DFT results

Task: estimate the LDA result for the (010) face of monoclinic ordered Ga₀.₅Al₀.₅As₀.₅Sb₀.₅ [Cm] (8.0 Å film).
Answer: electronic density of states near the Fermi level (within about 0.2 eV) 0.482 states/eV per atom

Q: What does HSE06 give for the (112̄0) face of rhombohedral V₂IrC [R3m] (5.6 Å film)?
A: The electronic density of states near the Fermi level (within about 0.2 eV) is 0.566 states/eV per atom.

Q: What does HSEsol give for hexagonal Ca₂Mg₆Y [P6/mmm] (remark: doubtful)?
A: The electronic density of states near the Fermi level (within about 0.2 eV) is 0.634 states/eV per atom.

Q: What does rVV10 give for a sheet of Hf2TaS3Te3 [Cm] (2 layers)?
A: The electronic density of states near the Fermi level (within about 0.2 eV) is 0.448 states/eV per atom.